HSE predicts that YLu2AlN in P4/mmm has a calculated band gap of 0.00 eV. HSE gives the (11-20) surface of Pb4CdSTe4 in R-3m (8.8 Å film) a calculated band gap of 1.59 eV. PBEsol+DMFT predicts that the (110) surface of BaSr2CrF8 in P-1 (10.6 Å film) has a calculated band gap of 4.85 eV. LDA (VWN) gives BaIn2P2 in C2/m (remark: doubtful: the result may owe much to the strain of another method's geometry) a calculated band gap of 0.00 eV. HSE12 gives the (111) V surface in Im-3m (slab thickness = 3.4 Å) a calculated band gap of 0.00 eV. In experiments on bulk V (Im-3m), the band gap is 0 eV (a metal, no gap). HSE06+D3(BJ) predicts that Pt4S5Te3 in Pm has a calculated band gap of 0.00 eV. GGA-PBEsol predicts that the (110) Pd2Au2Cu surface in C2/m (slab thickness = 3.5 Å) has a calculated band gap of 0.00 eV. HSE predicts that MgSbAs in Cmc21 has a calculated band gap of 0.00 eV. GGA-PBEsol gives the (001) ScNbGe surface in I4/mmm (slab thickness = 22.2 Å) a calculated band gap of 0.00 eV. HSE predicts that ScGeTaO6 in P42nm has a calculated band gap of 4.09 eV. HSE predicts that the (101) surface of Cu2PS4 in I-42m (13.8 Å film) has a calculated band gap of 0.00 eV. HSE predicts that La4RuAu in C2/c has a calculated band gap of 0.00 eV. HSE gives the (100) FrGaSSe surface in P-1 (slab thickness = 11.1 Å) a calculated band gap of 3.35 eV. r²SCAN gives the (100) ScNi2B2C surface in I4/mmm (slab thickness = 10.0 Å) a calculated band gap of 0.00 eV. In experiments on bulk ScNi2B2C (I4/mmm), the band gap is 0 eV (a metal, no gap). LDA predicts that Zr4AlC2Sb in P-6m2 has a calculated band gap of 0.00 eV. HSE predicts that the (010) Pb2CdS2Se surface in P1 (slab thickness = 4.2 Å) has a calculated band gap of 2.33 eV. rev-vdW-DF2 gives ZrW2MoSe8 in Pmm2 a calculated band gap of 0.00 eV. HSE predicts that Nb4W3 in R-3m has a calculated band gap of 0.00 eV. HSE predicts that the (001) MgTl2Cl4 surface in C2/m (slab thickness = 15.1 Å) has a calculated band gap of 4.45 eV. LAK gives the (110) surface of Ca2AuBi in Fm-3m (5.3 Å film) a calculated band gap of 0.24 eV. HSE gives a film with its surfaces parallel to the (11-20) planes of Sr2AsI (~9 Å thick, indexed on the ordered crystal's axes, outermost As replaced by P) a calculated band gap of 1.81 eV. HSE06@PBE gives GaAl2As3 in P3m1 a calculated band gap of 1.91 eV. rev-vdW-DF2 predicts that the (100) YPd2Sn2 surface in P4/nmm (slab thickness = 6.6 Å) has a calculated band gap of 0.00 eV. HISS gives a two-dimensional (2D) nanosheet of Sb6S2Se2Te5 in C2/m (2L) a calculated band gap of 0.98 eV. MS-B86bl predicts that a film with its surfaces parallel to the (110) planes of Pd3Te (≈14-Å-thick layer) has a calculated band gap of 0.00 eV. HSE predicts that the (010) HfNb3CN2 surface in Imm2 (slab thickness = 11.1 Å) has a calculated band gap of 0.00 eV. HSE predicts that Ge2Si in P21 has a calculated band gap of 1.28 eV. LDA gives a two-dimensional (2D) nanosheet of Hf2TaS3Te3 in Cm (2L) a calculated band gap of 0.00 eV. WC gives the (11-20) Sc2SeS surface in R3m (slab thickness = 9.1 Å) a calculated band gap of 0.00 eV. HSE gives the (001) LaPdSn2 surface in Cmcm (slab thickness = 9.3 Å) a calculated band gap of 0.00 eV. r²SCAN predicts that the (110) Mg5ZnGa4 surface in P4/mmm (slab thickness = 7.0 Å) has a calculated band gap of 0.00 eV. vdW-DF-cx gives the (11-20) NaAgCdSe2 surface in P3m1 (slab thickness = 6.5 Å) a calculated band gap of 1.28 eV.